DFT results

* bcc W Σ5 (210)[001] symmetrical tilt grain boundary with Mo impurity, one solute atom per 0.90 nm²: DFT-r2SCAN (remark: only its sign was checked against measurements) Rice-Wang embrittlement energy per solute atom, signed negative for embrittlers and positive for cohesion enhancers, solute at its lowest-energy site on either fracture surface -0.33 eV, work of separation with solute minus that without, per area (solute at the most stable site of either fracture surface) -0.06 J m-2